Calculated properties

Copper substituting for zinc (Cu_Zn) (site 1 of 5) in trigonal HgZn₅S₃Se₃ (P3m1, #156) (on 1 of 15 sublattice sites) was studied in PET-MAD-S 1.6+D3(BJ) (machine-learned potential), where its substitution energy equals 1.71 eV.
Within PBEsol, tetragonal BaBiO₂Br (I4mm, #107) is found to have a lattice constant a of 4.058 Å, a lattice constant c of 13.45 Å, a density of 6.872 g/cm³, a mean distance to the nearest neighbour of 2.545 Å and a shortest distance between two atoms of 2.245 Å.
Within vdW-DF2, trigonal Sc₃C₂F(11-20) (P-3m1, #164) (film 8.3 angstroms in thickness) is found to have an electron affinity of 2.60 eV.
Within PBE+D3(BJ), monoclinic Pt₃TeSe₅ (Cm, #8) (remark: doubtful) is found to have a density of states within about 0.4 eV of the Fermi level of 0.293 states/eV per atom.